Simulation summary

SrPd₂Ga₃ (P6/mmm, #191) was studied in vdW-DF3-opt1, where its E_f equals -0.64 eV per atom. HfRhCuAl (F-43m, #216) was studied in r2SCAN, where its E_f equals -0.68 eV per atom.